Computed values

Task: estimate the optB88-vdW result for Mo1 Re1 S4 (Pc).
Answer: electronic density of states near the Fermi level (within about 0.4 eV) 0.503 states/eV per atom

Task: estimate the r²SCAN result for the V_{Cu}^0 defect (next to 2 Cu and 6 Sn) in Au1 Cu6 Sn5 (Pm) (cell size N_atoms = 24).
Answer: electronic density of states near the Fermi level (within about 0.4 eV) 0.362 states/eV per atom

Q: What does r²SCAN give for Co3 Fe3 Mn1 (Fmm2)?
A: The electronic density of states near the Fermi level (within about 0.4 eV) is 0.570 states/eV per atom, the spin polarization near the Fermi level is -43.45 % and the maximum local spin moment is 3.329 μB.

Q: What does optB88-vdW give for C1 Co3 Cu1 La1 (P6/mmm)?
A: The electronic density of states near the Fermi level (within about 0.4 eV) is 0.847 states/eV per atom.

Q: What does HSE give for the Ga_{Al} defect in Al1 Ru3 Sn1 Y1 (P-6m2) (sublattice concentration 1/6)?
A: The electronic density of states near the Fermi level (within about 0.4 eV) is 0.650 states/eV per atom.

Q: What does BEEF-vdW give for Se4 Sn1 V1 (P2/m)?
A: The electronic density of states near the Fermi level (within about 0.4 eV) is 0.618 states/eV per atom, the spin polarization near the Fermi level is 53.25 % and the maximum local spin moment is 1.103 μB.

Task: estimate the HSE result for the Sr_{Ba} defect in Ba1 Ga1 Pd1 (P6_3/mmc) (with 12.5% strontium).
Answer: electronic density of states near the Fermi level (within about 0.4 eV) 0.648 states/eV per atom

Q: What does GGA-PBEsol give for Al3 Ca2 Cu7 (P2/m)?
A: The electronic density of states near the Fermi level (within about 0.4 eV) is 0.440 states/eV per atom.

Task: estimate the optB88-vdW result for the Sn_{Ga} defect in Ga4 Ir4 Sr3 (I-42m) (sublattice concentration 1/12).
Answer: electronic density of states near the Fermi level (within about 0.4 eV) 0.554 states/eV per atom

Task: estimate the vdW-DF2 result for the Ru_{Rh} defect in Hf2 Rh1 Ti3 (R-3m) (sublattice concentration 1/4).
Answer: electronic density of states near the Fermi level (within about 0.4 eV) 1.397 states/eV per atom

Q: What does DFT-LDA give for Pd1 V2 (Fd-3m) (remark: doubtful: the average over energy may be far from the value at the Fermi level itself, and can even change the other way)?
A: The electronic density of states near the Fermi level (within about 0.4 eV) is 0.970 states/eV per atom.

Q: What does OFR2 give for the Pt_{Rh} defect in Ca2 Rh1 (Fm-3m) (sublattice concentration 1/16)?
A: The electronic density of states near the Fermi level (within about 0.4 eV) is 0.613 states/eV per atom.

Q: What does rVV10 give for the C_{i}^0 defect in titanium monotelluride (P4/nmm) (cell size N_atoms = 32)?
A: The electronic density of states near the Fermi level (within about 0.4 eV) is 0.802 states/eV per atom.

Task: estimate the AM05 result for the Ag_{Cu} defect in Cu1 Pt7 (Fm-3m) (sublattice concentration 1/4).
Answer: electronic density of states near the Fermi level (within about 0.4 eV) 1.179 states/eV per atom

Task: estimate the r²SCAN result for Cr1 Nb1 V2 (C2/m).
Answer: electronic density of states near the Fermi level (within about 0.4 eV) 1.106 states/eV per atom, G_VRH 46.51 GPa, Young's modulus E in the Hill approximation 129.5 GPa, ΔH_mix relative to V3Cr (Immm) and Nb3Cr (Immm) 33.33 meV atom⁻¹, VRH Poisson's ratio 0.392 and aggregate compressional wave velocity VP 5.983 km/s

Task: estimate the GGA-PBEsol result for the Al_{Ga} defect in Ag1 Ga2 Nb1 (P4/mmm) (sublattice concentration 1/16).
Answer: electronic density of states near the Fermi level (within about 0.4 eV) 0.328 states/eV per atom